With LDA on r²SCAN+rVV10 geometries, we obtain for a free-standing (0001)-cut membrane of corundum-structured Al2O3 (R-3c) comprising 7 cationic layers (indexing cell 4.8 × 4.8 × 13.0 Å, 2×2 surface supercell, bare faces, 2 Mg-for-Al and 1 O vacancy per 78 Å² cell, centrally placed dopants) (remark: not checked against measurements) a solution energy (taking up rock-salt MgO and giving off corundum) of 1.549 eV per Mg and an absolute change in vacuum-level offset upon doping of 0.00 eV.